DFT results

## UMoO6 (space group P21/c)
r²SCAN results
mean Bader basin volume (U): 14.5 Å³
mean Bader basin volume (Mo): 11.1 Å³
mean Bader basin volume (O): 17.0 Å³

## Nb-Ni-Rh-In compound NbNiRhIn (space group #216)
r²SCAN results
mean Bader basin volume (Nb): 14.0 Å³
mean Bader basin volume (Ni): 13.7 Å³
mean Bader basin volume (Rh): 18.5 Å³
mean Bader basin volume (In): 15.8 Å³

## Cs2SrPuO4 (space group P2/m)
r2SCAN+U results
mean Bader basin volume (Cs): 30.6 Å³
mean Bader basin volume (Sr): 17.3 Å³
mean Bader basin volume (Pu): 17.1 Å³
mean Bader basin volume (O): 16.2 Å³

## C3H8ClNO4 (space group P21/c)
r2SCAN+rVV10 results
mean Bader basin volume (C): 9.8 Å³
mean Bader basin volume (H): 4.7 Å³
mean Bader basin volume (O): 16.2 Å³
mean Bader basin volume (N): 12.4 Å³
mean Bader basin volume (Cl): 5.4 Å³